{"formula": "surface-bound Mo(NH3)F4 on (001)-oriented, Mo/N-terminated beta-phase Mo2N", "xc": "rev-vdW-DF2", "shortest bond from adsorbate Mo to surface Mo [Å]": 2.76, "shortest F–Mo bond length between adsorbate and surface [Å]": 2.12, "d_max(Mo-F) within the adsorbate [Å]": 2.06, "molybdenum–nitrogen bond length in the adsorbate [Å]": 2.26, "nitrogen–hydrogen bond length in the adsorbate [Å]": 1.02}
{"formula": "surface reaction [Rh(CH3C(O)CHC(CH2)O)(acac)]_ad → [Rh(acac)]_ad + [CH3C(O)CHC(CH2)O]_ad on the (211) facet of Rh", "case": "acac: acetylacetonate", "xc": "harmonic transition-state theory on rev-vdW-DF2", "remark": "this method missed its lab check on barriers", "log10(kf/s⁻¹) at 200 °C": 2.5, "log10(kf/s⁻¹) at 300 °C": 4.2, "log10(kf/s⁻¹) at 400 °C": 5.4, "log10 of the backward rate constant in site⁻¹ s⁻¹ at 300 °C and unit coverages": 2.9}
{"formula": "the gas-phase dissociative electron attachment e⁻ + HMe-amd → CH3NHC(CH3)NCH2⁻ + H", "case": "parent molecule: N,N'-dimethylacetamidine", "xc": "r2SCAN-D4//ωB97X-D3(BJ)", "remark": "not checked against measurements", "minimum energy thermochemically required for the reaction at 0 K [eV]": 3.45}
{"formula": "Br⁺ fragment ion production via e⁻ + AsOBr3 → AsOBr2 + Br⁺ + 2e⁻ in the gas phase", "xc": "B2GP-PLYP-D3(BJ)//ωB97X-D3(BJ)", "remark": "not checked against measurements", "minimum energy thermochemically required for the reaction at 0 K [eV]": 14.00}